Simulation summary

## Fr2MgF4 in I4/mmm, (100) surface, 6.3 Å film
r2SCAN results
VBM depth below vacuum: 5.8 eV

## yttrium scandium telluride YScTe<sub>3</sub> in P2<sub>1</sub>/m, (010) surface plane, 8.4 Å film
optPBE-vdW results
VBM depth below vacuum: 5.8 eV

## Cu<sub>2</sub>GeSSe<sub>2</sub>(100) surface in Cmc2<sub>1</sub>, 5.8 Å film
vdW-DF2 results
VBM depth below vacuum: 5.4 eV

## BeGeN<sub>2</sub>(010) surface in Pna2<sub>1</sub>, 8.9 Å film
r2SCAN results
VBM depth below vacuum: 6.2 eV

## barium copper bismuth telluride BaCuBiTe<sub>3</sub> in P2<sub>1</sub>/m, (010) surface plane, 8.8 Å film
HLE16 results
VBM depth below vacuum: 5.7 eV

## Pb3CdS4 in Imm2, (100) surface, 8.1 Å film
PBEsol results
VBM depth below vacuum: 4.8 eV

## CdHg<sub>4</sub>Se<sub>3</sub>Te<sub>2</sub>(100) surface in Imm2, 4.5 Å film
HSEsol results
VBM depth below vacuum: 5.7 eV

## EuTiO<sub>3</sub>Cl, film with its surfaces parallel to the (100) planes, about 9 Å thick, with Se for the outermost O
HSE12 results
VBM depth below vacuum: 7.0 eV

## HgZn3STe3 in Amm2, (010) surface, 8.5 Å film
r2SCAN results
VBM depth below vacuum: 5.4 eV

## francium cadmium phosphide FrCdP in P4/nmm, (100) surface plane, 6.7 Å film
r2SCAN results
VBM depth below vacuum: 3.2 eV

## cesium bromide CsBr<sub>3</sub> in R-3m, (11-20) surface plane, 12.8 Å film
PBEsol results
VBM depth below vacuum: 6.2 eV

## YTlGeBr<sub>6</sub>(11-20) surface in P312, 14.4 Å film
LDA results
VBM depth below vacuum: 6.8 eV

## Cs<sub>2</sub>PuO<sub>2</sub>Cl<sub>4</sub>(001) surface in C2/m, 11.8 Å film
HSEsol results
VBM depth below vacuum: 7.7 eV

## zinc tungsten oxide ZnWO<sub>4</sub> in P2<sub>1</sub>/c, (010) surface plane, 11.7 Å film
WC results
VBM depth below vacuum: 7.2 eV

## thallium copper selenide TlCu<sub>3</sub>Se<sub>2</sub>, film with its surfaces parallel to the (100) planes, about 14 Å thick, with S for the outermost Se
optPBE-vdW results
VBM depth below vacuum: 4.1 eV

## GaAl<sub>4</sub>P<sub>2</sub>As<sub>3</sub>(100) surface in I-4m2, 5.9 Å film
PBEsol results
VBM depth below vacuum: 5.4 eV

## SnGe<sub>4</sub>SSe<sub>4</sub>(11-20) surface in R3m, 7.9 Å film
HLE16 results
VBM depth below vacuum: 6.0 eV

## SnGe2Si2 in C2/m, (100) surface, 10.1 Å film, hydrogen-capped
N12 results
VBM depth below vacuum: 4.3 eV

## Hf5S8Se2 in C2/m, sheet, 1 layer
HISS results
VBM depth below vacuum: 7.1 eV

## cesium vanadium fluoride Cs<sub>2</sub>VF<sub>4</sub> in I4/mmm, (100) surface plane, 8.5 Å film
r2SCAN+D3(BJ)-ATM results
remark: not the ground state
VBM depth below vacuum: 1.4 eV

## cadmium mercury telluride CdHg<sub>2</sub>Te<sub>3</sub> in I-4m2, (100) surface plane, 4.6 Å film
PBEsol results
VBM depth below vacuum: 5.1 eV

## yttrium indium selenide YInSe<sub>2</sub> in R3m, (11-20) surface plane, 4.0 Å film
LDA results
VBM depth below vacuum: 5.5 eV

## SnZrO3 in R-3, sheet, 1 layer
rVV10 results
VBM depth below vacuum: 5.6 eV

## K<sub>3</sub>OBr(100) surface in P4/mbm, 10.9 Å film
HISS results
VBM depth below vacuum: 2.7 eV

## calcium lanthanum zirconium oxide CaLa<sub>2</sub>ZrO<sub>6</sub> in R-3, (11-20) surface plane, 6.0 Å film
LDA results
VBM depth below vacuum: 5.5 eV

## Ba2Ta2O7 in C2/m, (110) surface, 12.4 Å film
LDA results
VBM depth below vacuum: 6.4 eV

## ytterbium aluminum silicide YbAl<sub>2</sub>Si<sub>2</sub> in P-3m1, (11-20) surface plane, 8.3 Å film
MS-PBEl results
remark: 4f levels left out
VBM depth below vacuum: 3.9 eV

## barium scandium copper selenide BaScCuSe<sub>3</sub> in P2<sub>1</sub>/m, (010) surface plane, 4.0 Å film
PBEsol results
VBM depth below vacuum: 5.1 eV

## PbN3Br (010) in Pnma, orthorhombic, d_slab = 4.2 Å
r2SCAN+rVV10 results
VBM depth below vacuum: 6.6 eV

## N<sub>2</sub>S<sub>3</sub>Cl<sub>2</sub> in P2<sub>1</sub>, 2D sheet, 3 layers
LDA results
remark: doubtful
VBM depth below vacuum: 5.7 eV

## lanthanum titanium oxide La<sub>2</sub>Ti<sub>2</sub>O<sub>7</sub>, film with its surfaces parallel to the (110) planes, about 12 Å thick (on the ordered crystal's own axes), with S for the outermost O
HISS results
VBM depth below vacuum: 7.5 eV

## cesium gallium selenide CsGaSe<sub>2</sub> in C2/c, (001) surface plane, 11.3 Å film
r2SCAN+SOC results
VBM depth below vacuum: 5.2 eV